Crystal; Symmetry; Case; Theory; Remark; Result
α-Al2O3; R-3c; Ge on Al's site next to interstitial H, charge +1, spin 1/2, about C1 symmetry, nucleus: O with 1 H at 0.99 Å and 3 Al at 1.90 to 2.08 Å, 2.45 Å from the atom with the most spin; r2SCAN on HSE06 geometries; "this charge is never the stable one; in a test radical the isotropic part was over 25% off the all-electron value"; "isotropic ¹⁷O hyperfine constant A_iso -90.7 MHz; ¹⁷O anisotropic HFCC A_aniso (A∥ = A_iso + 2A_aniso) -3.20 MHz"
monoclinic ZrO2; P21/c; interstitial O next to interstitial O, charge +1, spin 1/2, about C1 symmetry, nucleus: O with 1 O at 1.45 Å and 3 Zr at 2.14 to 2.37 Å, part of the defect, 3.83 Å from the atom with the most spin; r2SCAN on HSE06 geometries; in a test radical the isotropic part was over 25% off the all-electron value; "isotropic ¹⁷O hyperfine constant A_iso 0.62 MHz; ¹⁷O anisotropic HFCC A_aniso (A∥ = A_iso + 2A_aniso) -0.16 MHz"
alpha-quartz SiO2; P3221; interstitial Pt, charge -1, spin 1/2, about C1 symmetry, nucleus: O with 2 Si at 1.61 to 1.72 Å, 2.84 Å from the atom with the most spin; DD-PBE0 on HSE06 geometries; this charge is never the stable one; "isotropic ¹⁷O hyperfine constant A_iso -27.2 MHz; ¹⁷O anisotropic HFCC A_aniso (A∥ = A_iso + 2A_aniso) -7.97 MHz; CQ(¹⁷O) -4.41 MHz; local spin population from Voronoi analysis 0.048 electrons"
monoclinic HfO₂; -; substitutional indium impurity at the hafnium site (In_Hf), charge +1, spin 1, about C1 symmetry, nucleus: O with 2 Hf at 2.14 to 2.29 Å and 1 In at 2.21 Å, with the most spin; r2SCAN on HSE06 geometries; "a lower, rearranged state exists; in a test radical the isotropic part was over 25% off the all-electron value"; "isotropic ¹⁷O hyperfine constant A_iso -41.9 MHz; ¹⁷O anisotropic HFCC A_aniso (A∥ = A_iso + 2A_aniso) -50.9 MHz"
bixbyite In2O3; Ia-3; interstitial H next to interstitial O, charge 0, spin 1/2, about C1 symmetry, nucleus: O with 2 In at 2.13 to 2.18 Å and 1 O at 2.42 Å, part of the defect and with the most spin; r2SCAN on HSE06 geometries; "this charge is never the stable one; in a test radical the isotropic part was over 25% off the all-electron value"; "isotropic ¹⁷O hyperfine constant A_iso -84.0 MHz; ¹⁷O anisotropic HFCC A_aniso (A∥ = A_iso + 2A_aniso) -110 MHz"
wurtzite ZnO; P63mc; Au on Zn's site, charge +2, spin 1/2, about Cs symmetry, nucleus: O with 1 Au at 2.03 Å and 3 Zn at 2.04 to 2.10 Å, 3.13 Å from the atom with the most spin; HSE06; -; "isotropic ¹⁷O hyperfine constant A_iso -2.31 MHz; ¹⁷O anisotropic HFCC A_aniso (A∥ = A_iso + 2A_aniso) -3.47 MHz; CQ(¹⁷O) -7.49 MHz; η 0.03; local spin population from Voronoi analysis 0.011 electrons; p-orbital spin population in the atom's PAW sphere 0.011 electrons"
rutile (TiO₂); -; substitutional iron impurity at the titanium site (Fe_Ti), charge +2, spin 2, about Cs symmetry, nucleus: O with 3 Ti at 1.91 to 2.01 Å, 4.09 Å from the atom with the most spin, mean of 2 alike; HSE06; -; "isotropic ¹⁷O hyperfine constant A_iso -1.00 MHz; ¹⁷O anisotropic HFCC A_aniso (A∥ = A_iso + 2A_aniso) -0.99 MHz; local spin population from Voronoi analysis 0.019 electrons; l = 0 projected spin population in the atom's PAW sphere 0.001 electrons; p-orbital spin population in the atom's PAW sphere 0.018 electrons"